DFT results

Calculations on the magnesium lead zinc telluride MgPb₂ZnTe₄ (Cm) with GGA-PBE yield a volume of 34.8 Å³ per atom. With PET-OMAD-S (machine-learned potential), we obtain for TaNbTiCN₂ (Pm) (1 + 1 superlattice) a volume of 11.1 Å³ per atom.